Q: What does DFT-PBEsol give for LaSc3Co4Te4 (P-43m) (remark: doubtful: it includes the strain energy of another functional's geometry)?
A: The ΔE_mix vs. F-43m ScCoTe and F-43m LaCoTe is 62.00 meV per atom.